Relaxed structures from a DFT study of B on Si's site next to Cl on C's site in SiC (P63mc)

They can include metastable forms and reference structures, such as a clean host or a free molecule. Learned potentials proposed many of the starting structures, and made any amorphous part.

A periodic cell (BC199ClSi199), relaxed in HSE06:
400
Lattice="15.3638 0 0 -7.6819 13.3055 0 0 0 20.1123" pbc="T T T"
Si 9.218 0 -0.002
Si 12.292 0.001 -0.001
Si -1.536 2.661 -0.002
Si 10.755 2.661 -0.001
Si 0 5.322 -0.002
Si 3.073 5.322 -0.001
Si 3.073 10.646 -0.002
C -0.001 0.001 1.883
C 3.072 0 1.881
C 6.146 0.001 1.881
C 9.217 0 1.887
C 12.291 0 1.887
C -1.536 2.66 1.886
C 1.535 2.661 1.884
C 4.609 2.661 1.882
C 7.682 2.66 1.885
C 10.754 2.66 1.886
C -3.073 5.32 1.884
C 0 5.32 1.885
C 3.073 5.321 1.886
C 6.145 5.32 1.885
C 9.218 5.32 1.883
C -1.536 7.981 1.88
C 1.537 7.983 1.884
C 4.609 7.984 1.884
C 7.681 7.981 1.88
C 10.754 7.98 1.879
C -3.072 10.643 1.879
C 0.001 10.646 1.882
C 3.072 10.646 1.885
C 6.144 10.646 1.884
C 9.216 10.643 1.88
Si 0 1.774 2.514
Si 3.072 1.778 2.505
Si 6.145 1.774 2.512
Si 9.218 1.773 2.515
Si 12.291 1.774 2.515
Si -1.536 4.434 2.514
Si 1.536 4.434 2.515
Si 4.609 4.434 2.514
Si 7.681 4.433 2.513
Si 10.755 4.434 2.514
Si -3.072 7.094 2.509
Si 0.001 7.094 2.511
Si 3.073 7.095 2.511
Si 6.144 7.094 2.51
Si 9.217 7.093 2.507
Si -4.609 9.754 2.498
Si -1.532 9.754 2.502
Si 1.536 9.758 2.512
Si 4.607 9.757 2.512
Si 7.677 9.754 2.501
Si -6.148 12.419 2.502
Si -3.071 12.419 2.501
Si -0.001 12.419 2.515
Si 3.072 12.419 2.516
Si 6.146 12.42 2.515
C 0.002 1.773 4.41
C 3.072 1.78 4.398
C 6.142 1.775 4.405
C 9.217 1.773 4.408
C 12.291 1.774 4.408
C -1.536 4.433 4.406
C 1.537 4.432 4.408
C 4.608 4.431 4.407
C 7.68 4.433 4.405
C 10.755 4.434 4.406
C -3.072 7.093 4.402
C 0.002 7.093 4.402
C 3.074 7.094 4.401
C 6.142 7.092 4.403
C 9.215 7.092 4.399
C -1.528 9.75 4.394
C 7.671 9.749 4.394
C -4.611 9.752 4.393
C 1.536 9.757 4.403
C 4.607 9.757 4.405
C -6.148 12.417 4.398
C -3.073 12.417 4.396
C -0.005 12.42 4.41
C 3.072 12.419 4.409
C 6.149 12.42 4.413
Si 0.003 0.004 5.036
Si 3.073 0.013 4.988
Si 6.141 0.006 5.033
Si 9.215 0 5.033
Si 12.29 0.001 5.031
Si -1.537 2.661 5.03
Si 1.536 2.661 5.034
Si 4.609 2.66 5.033
Si 7.681 2.659 5.028
Si 10.754 2.66 5.029
Si -3.072 5.319 5.029
Si 0.001 5.321 5.029
Si 3.072 5.322 5.028
Si 6.143 5.318 5.026
Si 9.217 5.318 5.025
Si -1.533 7.976 5.025
Si 1.539 7.981 5.022
Si 4.607 7.981 5.025
Si 7.677 7.974 5.019
Si 10.752 7.974 5.016
Si -3.059 10.633 4.987
Si 0.003 10.644 5.028
Si 3.069 10.644 5.028
Si 6.139 10.644 5.023
Si 9.203 10.632 4.981
C 0.015 0.004 6.936
C 3.07 0.002 6.886
C 6.126 0.008 6.924
C 12.293 0.001 6.918
C -1.534 2.66 6.915
C 1.542 2.654 6.924
C 4.6 2.653 6.923
C 7.677 2.659 6.914
C 10.754 2.659 6.914
C -3.071 5.32 6.915
C 0.003 5.32 6.914
C 3.073 5.323 6.912
C 6.141 5.317 6.912
C 9.216 5.318 6.912
C -1.534 7.98 6.907
C 1.541 7.98 6.901
C 4.608 7.982 6.911
C 7.676 7.977 6.908
C 10.75 7.975 6.902
C -3.063 10.631 6.889
C -0.005 10.642 6.91
C 3.069 10.643 6.913
C 6.144 10.642 6.912
C 9.2 10.629 6.886
C 1.53 13.304 6.919
Si -4.613 11.521 7.253
Si 10.75 0.886 7.547
Si 0.003 3.547 7.547
Si 6.141 3.542 7.545
Si 9.216 3.543 7.544
Si 12.291 3.546 7.546
Si 1.537 6.211 7.544
Si 4.607 6.209 7.544
Si 7.678 6.198 7.54
Si 10.755 6.199 7.543
Si -3.075 8.848 7.538
Si 9.214 8.847 7.526
Si 0.009 8.864 7.541
Si 3.07 8.869 7.543
Si 6.14 8.866 7.54
Si -1.531 11.541 7.545
Si 4.601 11.532 7.543
Si 7.668 11.534 7.535
Si 1.56 0.89 7.585
Si 4.584 0.887 7.585
Si 7.673 0.886 7.551
Si 13.83 0.89 7.55
Si 3.072 3.556 7.551
Si -1.532 6.206 7.556
Si 1.531 11.528 7.557
C 7.65 0.886 9.438
C 10.75 0.885 9.437
C 13.853 0.884 9.438
C 0.005 3.541 9.436
C 6.138 3.539 9.435
C 9.214 3.541 9.434
C 12.292 3.544 9.435
C 3.073 3.567 9.44
C -1.523 6.201 9.442
C 1.541 6.207 9.435
C 4.611 6.212 9.435
C 7.676 6.191 9.432
C 10.751 6.199 9.433
C -3.089 8.803 9.403
C 9.201 8.837 9.426
C 0.035 8.85 9.414
C 3.08 8.871 9.434
C 6.143 8.869 9.434
Cl -4.614 11.543 9.437
C 1.536 11.524 9.442
C 4.6 11.535 9.432
C 7.658 11.535 9.431
C -1.512 11.574 9.409
C 1.651 0.874 9.5
C 4.48 0.871 9.501
Si 0.046 0.02 10.073
Si 6.091 0.008 10.069
Si 12.295 0.003 10.057
Si -1.533 2.663 10.058
Si 1.545 2.68 10.069
Si 4.596 2.672 10.07
Si 7.677 2.655 10.059
Si 10.753 2.658 10.057
Si -3.062 5.323 10.057
Si 0.004 5.32 10.06
Si 3.072 5.332 10.062
Si 6.137 5.312 10.059
Si 9.22 5.311 10.058
Si 7.654 7.949 10.061
Si -1.507 8.007 10.091
Si 1.546 7.979 10.056
Si 4.603 7.983 10.06
Si 10.762 7.965 10.061
Si 8.967 10.492 10.149
Si -0.021 10.609 10.092
Si 3.063 10.646 10.059
Si 6.107 10.642 10.061
Si 1.519 13.295 10.058
B 3.066 0.459 10.222
Si -2.493 10.299 10.305
C 3.069 0.063 11.815
C -0.003 0.007 11.944
C 6.145 0.004 11.945
C 9.217 0.008 11.942
C 12.292 0.002 11.942
C -1.536 2.665 11.943
C 7.681 2.664 11.943
C 10.754 2.662 11.942
C 0.007 5.318 11.945
C 3.076 5.329 11.947
C 6.147 5.325 11.944
C 9.217 5.322 11.942
C 12.288 5.317 11.942
C -4.607 7.984 11.942
C 1.539 7.986 11.946
C 4.611 7.985 11.945
C 7.68 7.981 11.945
C 3.082 10.645 11.944
C 6.141 10.646 11.943
C 9.204 10.644 11.95
C 1.535 2.679 11.95
C 4.613 2.68 11.951
C -1.529 7.938 11.974
C -3.107 10.669 12
C 0.044 10.664 11.973
Si -1.512 9.747 12.513
Si -6.125 12.456 12.529
Si -3.1 12.451 12.534
Si 0 1.786 12.572
Si 3.073 1.799 12.566
Si 6.145 1.779 12.571
Si 9.218 1.776 12.569
Si 12.291 1.777 12.57
Si -1.534 4.442 12.571
Si 1.538 4.445 12.577
Si 4.61 4.446 12.578
Si 7.682 4.436 12.572
Si 10.756 4.434 12.569
Si -3.063 7.086 12.58
Si 0.004 7.086 12.584
Si 3.071 7.101 12.574
Si 6.142 7.095 12.576
Si 9.221 7.094 12.572
Si 7.658 9.749 12.59
Si -4.607 9.758 12.576
Si 1.548 9.764 12.583
Si 4.605 9.758 12.574
Si 0.007 12.42 12.577
Si 3.068 12.419 12.568
Si 6.143 12.424 12.571
C -6.133 12.426 14.432
C -3.082 12.432 14.44
C 0.001 1.779 14.461
C 3.073 1.777 14.457
C 6.146 1.78 14.462
C 9.219 1.776 14.462
C 12.292 1.776 14.462
C -1.535 4.438 14.464
C 1.539 4.439 14.468
C 4.61 4.441 14.468
C 7.682 4.437 14.464
C 10.755 4.436 14.462
C -3.075 7.097 14.469
C 0.009 7.095 14.474
C 3.077 7.099 14.467
C 6.147 7.098 14.465
C 9.218 7.097 14.463
C -4.613 9.755 14.46
C -1.526 9.755 14.45
C 1.544 9.755 14.473
C 4.611 9.76 14.465
C 7.68 9.76 14.468
C -0.002 12.424 14.468
C 3.073 12.42 14.462
C 6.148 12.421 14.461
Si 0.007 0.003 15.071
Si 3.077 0.004 15.076
Si 6.141 0.003 15.075
Si 9.216 0.001 15.083
Si 12.29 0.002 15.082
Si -1.536 2.665 15.082
Si 1.538 2.666 15.082
Si 4.611 2.665 15.081
Si 7.683 2.662 15.082
Si 10.754 2.662 15.083
Si -3.072 5.325 15.084
Si 0.002 5.326 15.088
Si 3.074 5.327 15.087
Si 6.147 5.324 15.086
Si 9.219 5.322 15.083
Si -4.608 7.984 15.085
Si -1.532 7.992 15.077
Si 1.54 7.985 15.091
Si 4.61 7.986 15.086
Si 7.683 7.982 15.086
Si -3.062 10.647 15.056
Si -0.003 10.642 15.077
Si 3.073 10.646 15.086
Si 6.143 10.648 15.087
Si -6.139 10.652 15.073
C 0.004 0.001 16.961
C 3.072 0.003 16.964
C 6.143 0.002 16.965
C 9.219 0.002 16.97
C 12.292 0.001 16.969
C -1.536 2.662 16.969
C 1.537 2.663 16.969
C 4.609 2.663 16.968
C 7.682 2.662 16.969
C 10.755 2.662 16.97
C -3.072 5.322 16.971
C 0.001 5.322 16.974
C 3.074 5.324 16.973
C 6.146 5.324 16.972
C 9.219 5.323 16.97
C -4.61 7.985 16.97
C -1.535 7.983 16.969
C 1.539 7.984 16.976
C 4.61 7.985 16.972
C 7.682 7.985 16.97
C -6.145 10.65 16.961
C -3.072 10.648 16.955
C 0.002 10.646 16.969
C 3.075 10.647 16.973
C 6.146 10.647 16.971
Si 1.537 0.889 17.593
Si 4.609 0.888 17.593
Si 7.681 0.887 17.594
Si 10.755 0.888 17.598
Si 13.829 0.888 17.593
Si 0 3.549 17.598
Si 3.073 3.55 17.597
Si 6.146 3.549 17.596
Si 9.219 3.548 17.597
Si 12.292 3.549 17.598
Si -1.536 6.211 17.597
Si 1.536 6.211 17.601
Si 4.61 6.211 17.599
Si 7.683 6.21 17.598
Si 10.756 6.21 17.597
Si -3.07 8.874 17.589
Si 0 8.873 17.596
Si 3.073 8.873 17.6
Si 6.146 8.872 17.598
Si 9.22 8.874 17.593
Si -4.605 11.533 17.588
Si -1.536 11.532 17.59
Si 1.536 11.533 17.597
Si 4.609 11.534 17.599
Si 7.684 11.534 17.593
C 1.536 0.888 19.487
C 4.609 0.888 19.487
C 7.682 0.887 19.488
C 10.755 0.887 19.491
C 13.828 0.887 19.487
C 0 3.548 19.49
C 3.073 3.548 19.49
C 6.146 3.548 19.489
C 9.219 3.548 19.49
C 12.291 3.547 19.491
C -1.536 6.208 19.49
C 1.537 6.209 19.493
C 4.609 6.21 19.492
C 7.682 6.209 19.49
C 10.755 6.208 19.489
C -3.072 8.871 19.484
C 0 8.871 19.49
C 3.074 8.872 19.492
C 6.146 8.872 19.49
C 9.218 8.872 19.486
C -4.609 11.532 19.484
C -1.536 11.532 19.485
C 1.537 11.533 19.49
C 4.609 11.533 19.491
C 7.682 11.533 19.487
Si -0.001 0.001 20.107
Si 3.073 0.001 20.104
Si 6.146 0 20.105
Si 1.536 2.662 20.108
Si 4.609 2.661 20.108
Si 7.682 2.66 20.109
Si -3.072 5.321 20.11
Si 6.145 5.322 20.11
Si 9.219 5.321 20.109
Si -4.608 7.983 20.103
Si -1.536 7.983 20.106
Si 1.536 7.984 20.11
Si 4.609 7.984 20.11
Si 7.682 7.983 20.106
Si -6.145 10.645 20.103
Si -3.072 10.645 20.102
Si 0 10.646 20.107
Si 6.145 10.646 20.108

A periodic cell (BC199ClSi199, charge +2), relaxed in DD-r2SCAN (15.1% exact exchange):
400
Lattice="15.3472 0 0 -7.6736 13.291 0 0 0 20.0951" pbc="T T T"
Si 9.207 0 -0.001
Si 12.276 0.001 -0.001
Si -1.536 2.659 -0.001
Si 7.673 2.658 -0.001
Si 10.742 2.659 0
Si -3.07 5.317 -0.001
Si -0.001 5.317 0
Si 3.069 5.317 0
Si 6.139 5.316 0
Si 9.208 5.317 -0.001
Si 1.535 7.975 0
Si 4.604 7.974 0
Si 3.068 10.633 0
C 3.068 0.003 1.879
C 6.14 0.001 1.881
C 9.206 0.001 1.885
C 12.275 0.001 1.884
C 15.344 0.002 1.879
C -1.537 2.66 1.884
C 1.532 2.661 1.881
C 4.606 2.659 1.883
C 7.672 2.658 1.886
C 10.741 2.659 1.885
C -3.071 5.318 1.885
C -0.002 5.318 1.885
C 3.069 5.317 1.885
C 6.139 5.316 1.885
C 9.208 5.318 1.886
C -4.605 7.974 1.881
C -1.536 7.974 1.883
C 1.533 7.976 1.886
C 4.603 7.975 1.885
C 7.674 7.973 1.883
C -3.069 10.633 1.88
C 0 10.634 1.883
C 3.067 10.634 1.885
C 6.135 10.634 1.881
C 9.206 10.633 1.879
Si -0.003 1.775 2.506
Si 3.068 1.78 2.496
Si 6.139 1.771 2.511
Si 9.207 1.773 2.511
Si 12.275 1.774 2.51
Si -1.537 4.432 2.51
Si 1.533 4.434 2.508
Si 4.604 4.432 2.509
Si 7.674 4.43 2.512
Si 10.742 4.431 2.511
Si -3.07 7.089 2.51
Si -0.001 7.09 2.511
Si 3.068 7.089 2.51
Si 6.137 7.088 2.509
Si 9.209 7.089 2.511
Si -4.605 9.744 2.495
Si -1.531 9.744 2.5
Si 1.533 9.747 2.511
Si 4.6 9.747 2.508
Si 7.666 9.744 2.496
Si -6.144 12.408 2.492
Si -3.067 12.408 2.495
Si -0.001 12.405 2.51
Si 3.067 12.406 2.51
Si 6.135 12.406 2.506
C -0.003 1.775 4.401
C 3.067 1.787 4.39
C 6.137 1.768 4.41
C 9.207 1.772 4.404
C 12.275 1.774 4.403
C -1.537 4.433 4.403
C 1.532 4.435 4.401
C 4.603 4.432 4.402
C 7.674 4.43 4.406
C 10.742 4.432 4.404
C -3.071 7.092 4.407
C -0.003 7.092 4.406
C 3.068 7.09 4.403
C 6.137 7.088 4.402
C 9.211 7.092 4.41
C -4.607 9.747 4.393
C -1.528 9.743 4.394
C 1.531 9.748 4.406
C 4.599 9.747 4.401
C 7.659 9.742 4.39
C -6.145 12.408 4.39
C -3.071 12.408 4.393
C -0.004 12.404 4.407
C 3.066 12.406 4.403
C 6.135 12.406 4.401
Si 3.066 0.024 4.962
Si 9.207 0.001 5.022
Si 12.272 0.003 5.019
Si 15.338 0.005 5.011
Si 1.528 2.668 5.013
Si 4.606 2.664 5.016
Si 7.675 2.658 5.023
Si 10.741 2.66 5.021
Si 13.807 2.662 5.019
Si -0.003 5.32 5.02
Si 3.068 5.319 5.019
Si 6.139 5.317 5.019
Si 9.209 5.316 5.023
Si 12.276 5.317 5.022
Si -4.6 7.976 5.028
Si -1.536 7.974 5.026
Si 1.533 7.975 5.022
Si 4.601 7.975 5.019
Si 7.67 7.97 5.016
Si -3.055 10.624 4.97
Si 0 10.634 5.026
Si 3.064 10.634 5.02
Si 6.127 10.634 5.013
Si 9.186 10.624 4.962
Si -1.533 13.287 5.028
C 3.062 0.022 6.879
C 9.203 -0.001 6.909
C 12.273 0.002 6.907
C 15.341 0.003 6.91
C 1.531 2.665 6.904
C 4.601 2.659 6.907
C 7.671 2.654 6.912
C 10.74 2.66 6.908
C 13.808 2.662 6.907
C -3.071 5.322 6.909
C -0.003 5.323 6.908
C 3.068 5.318 6.907
C 6.138 5.317 6.907
C 9.21 5.32 6.912
C -4.594 7.989 6.933
C -1.538 7.986 6.918
C 1.535 7.974 6.908
C 4.602 7.975 6.907
C 7.671 7.978 6.907
C -3.067 10.632 6.877
C -0.012 10.63 6.918
C 3.062 10.632 6.908
C 6.131 10.632 6.904
C 9.186 10.628 6.879
C -1.542 13.275 6.933
Si -4.613 11.524 7.172
Si 1.517 0.904 7.516
Si 4.612 0.896 7.523
Si 7.673 0.882 7.542
Si 10.736 0.889 7.535
Si 13.799 0.894 7.534
Si 6.142 3.547 7.531
Si 9.208 3.544 7.537
Si 12.272 3.549 7.535
Si -0.009 3.555 7.531
Si 3.068 3.552 7.532
Si -1.538 6.208 7.537
Si 1.534 6.204 7.536
Si 4.603 6.203 7.535
Si 7.673 6.199 7.531
Si 10.746 6.206 7.542
Si 9.204 8.849 7.523
Si 0.006 8.857 7.542
Si 3.067 8.86 7.536
Si 6.131 8.859 7.532
Si 1.528 11.519 7.537
Si 4.591 11.522 7.531
Si 7.649 11.525 7.516
Si -3.055 8.88 7.573
Si -1.544 11.497 7.573
C 1.51 0.915 9.42
C 4.61 0.898 9.425
C 7.654 0.863 9.431
C 10.734 0.889 9.426
C 13.805 0.891 9.426
C 3.069 3.548 9.427
C 6.146 3.548 9.424
C 9.206 3.545 9.428
C -0.015 3.56 9.423
C 12.271 3.551 9.426
C -1.54 6.212 9.427
C 1.536 6.201 9.428
C 4.606 6.202 9.427
C 7.674 6.195 9.424
C 10.753 6.231 9.431
C 9.2 8.85 9.425
C 0.016 8.851 9.432
C 3.072 8.86 9.428
C 6.135 8.86 9.427
Cl -4.596 11.514 9.419
C 1.523 11.519 9.427
C 4.583 11.524 9.423
C 7.636 11.526 9.42
C -3.025 8.977 9.493
C -1.613 11.422 9.493
Si 12.264 0.005 10.051
Si 15.321 0.015 10.063
Si 7.673 2.649 10.052
Si 1.512 2.712 10.054
Si 4.621 2.698 10.054
Si 10.739 2.66 10.051
Si 13.801 2.667 10.051
Si -3.069 5.322 10.052
Si -0.004 5.331 10.052
Si 3.07 5.325 10.052
Si 6.138 5.317 10.051
Si 9.216 5.322 10.052
Si 7.647 7.94 10.054
Si -4.564 8.005 10.07
Si -1.512 7.973 10.062
Si 1.544 7.969 10.054
Si 4.597 7.97 10.052
Si 0.012 10.614 10.062
Si 3.055 10.629 10.052
Si 6.081 10.626 10.054
Si -1.541 13.241 10.07
Si 1.53 13.288 10.052
Si 3.057 0.33 10.161
B -2.663 10.398 10.223
Si 8.917 10.479 10.161
C -3.024 10.607 11.811
C 3.07 0.005 11.945
C 6.146 0 11.935
C 9.21 -0.001 11.933
C 12.276 0.001 11.932
C 15.342 0.003 11.932
C -1.536 2.66 11.932
C 1.535 2.662 11.934
C 4.607 2.661 11.934
C 7.674 2.656 11.932
C 10.743 2.658 11.932
C -3.068 5.315 11.933
C 0.002 5.315 11.933
C 3.072 5.316 11.934
C 6.141 5.315 11.932
C 9.21 5.317 11.932
C -4.6 7.968 11.935
C -1.521 7.964 11.94
C 1.541 7.971 11.936
C 4.606 7.973 11.934
C 7.673 7.971 11.934
C 0.016 10.626 11.94
C 3.072 10.632 11.933
C 6.136 10.631 11.934
C 9.204 10.63 11.945
Si -4.562 9.734 12.528
Si -3.037 12.375 12.528
Si -0.006 1.781 12.569
Si 3.073 1.804 12.596
Si 6.145 1.773 12.567
Si 9.21 1.771 12.565
Si 12.275 1.774 12.565
Si -1.534 4.432 12.566
Si 1.535 4.439 12.569
Si 4.607 4.437 12.569
Si 7.677 4.429 12.564
Si 10.745 4.429 12.565
Si -3.059 7.081 12.567
Si 0.01 7.083 12.571
Si 3.072 7.087 12.569
Si 6.135 7.082 12.569
Si 9.211 7.083 12.567
Si -1.509 9.732 12.567
Si 1.545 9.741 12.571
Si 4.597 9.742 12.569
Si 7.647 9.728 12.596
Si -6.157 12.416 12.57
Si 0.012 12.399 12.567
Si 3.069 12.404 12.566
Si 6.128 12.406 12.569
C -1.532 9.745 14.448
C -4.593 9.753 14.422
C -6.139 12.405 14.443
C -3.069 12.392 14.422
C 0.001 1.772 14.452
C 3.071 1.773 14.461
C 6.139 1.77 14.45
C 9.209 1.771 14.451
C 12.278 1.772 14.451
C -1.533 4.43 14.452
C 1.537 4.43 14.454
C 4.606 4.43 14.453
C 7.675 4.429 14.45
C 10.744 4.43 14.451
C -3.066 7.087 14.45
C 0.005 7.086 14.456
C 3.073 7.087 14.454
C 6.141 7.087 14.453
C 9.21 7.089 14.45
C 1.539 9.744 14.456
C 4.606 9.745 14.454
C 7.674 9.745 14.461
C 0.003 12.403 14.45
C 3.071 12.404 14.452
C 6.139 12.404 14.452
Si 9.21 0 15.075
Si 12.276 0.001 15.076
Si 15.344 0.002 15.076
Si -1.537 2.66 15.076
Si 1.532 2.661 15.081
Si 4.611 2.661 15.081
Si 7.676 2.657 15.075
Si 10.743 2.658 15.075
Si -3.068 5.315 15.075
Si 0.001 5.316 15.078
Si 3.071 5.317 15.079
Si 6.142 5.315 15.077
Si 9.21 5.314 15.075
Si -4.599 7.976 15.065
Si -1.531 7.971 15.075
Si 1.538 7.973 15.079
Si 4.605 7.973 15.079
Si 7.675 7.967 15.081
Si -6.13 10.631 15.067
Si -3.064 10.63 15.069
Si 0.005 10.631 15.075
Si 3.07 10.632 15.078
Si 6.135 10.634 15.081
Si -4.598 13.285 15.067
Si -1.533 13.286 15.065
C -4.603 7.977 16.948
C -6.135 10.632 16.947
C -3.068 10.632 16.949
C -4.601 13.288 16.947
C -1.536 13.288 16.948
C 0.001 -0.001 16.953
C 9.209 -0.001 16.956
C 12.278 0 16.956
C -1.534 2.658 16.956
C 1.535 2.658 16.958
C 4.606 2.658 16.958
C 7.674 2.658 16.955
C 10.743 2.658 16.957
C -3.069 5.316 16.956
C 0.001 5.316 16.958
C 3.071 5.316 16.958
C 6.14 5.316 16.957
C 9.209 5.316 16.955
C -1.533 7.974 16.955
C 1.537 7.974 16.959
C 4.605 7.974 16.958
C 7.674 7.973 16.958
C 0.001 10.631 16.955
C 3.071 10.632 16.958
C 6.139 10.632 16.958
Si 1.536 0.885 17.581
Si 4.606 0.885 17.581
Si 7.674 0.885 17.582
Si 10.743 0.886 17.586
Si 13.812 0.887 17.584
Si -0.001 3.545 17.587
Si 3.071 3.545 17.587
Si 6.141 3.544 17.586
Si 9.209 3.544 17.586
Si 12.277 3.544 17.586
Si -1.534 6.202 17.585
Si 1.535 6.202 17.588
Si 4.605 6.202 17.587
Si 7.675 6.201 17.586
Si 10.744 6.203 17.582
Si -3.068 8.86 17.581
Si 0.002 8.86 17.586
Si 3.07 8.86 17.588
Si 6.139 8.859 17.587
Si 9.21 8.859 17.581
Si -4.601 11.517 17.58
Si -1.533 11.518 17.581
Si 1.536 11.519 17.585
Si 4.603 11.52 17.587
Si 7.675 11.518 17.581
C 1.535 0.886 19.47
C 4.605 0.886 19.471
C 7.673 0.886 19.472
C 10.742 0.887 19.475
C 13.811 0.887 19.473
C -0.001 3.545 19.475
C 3.07 3.544 19.475
C 6.14 3.545 19.475
C 9.208 3.545 19.475
C 12.277 3.545 19.475
C -1.535 6.202 19.474
C 1.535 6.202 19.476
C 4.605 6.202 19.476
C 7.674 6.202 19.475
C 10.743 6.203 19.472
C -3.069 8.861 19.471
C 0 8.861 19.475
C 3.069 8.861 19.476
C 6.139 8.86 19.475
C 9.209 8.861 19.471
C -4.604 11.519 19.469
C -1.535 11.519 19.471
C 1.535 11.519 19.474
C 4.603 11.52 19.475
C 7.674 11.519 19.47
Si -0.002 0.001 20.088
Si 3.07 0.001 20.086
Si 6.14 0 20.09
Si 1.533 2.66 20.09
Si 4.606 2.659 20.091
Si -4.604 7.974 20.09
Si -1.535 7.974 20.092
Si 7.674 7.973 20.091
Si -6.139 10.632 20.086
Si -3.069 10.632 20.087
Si 0.001 10.633 20.092
Si 6.137 10.633 20.09
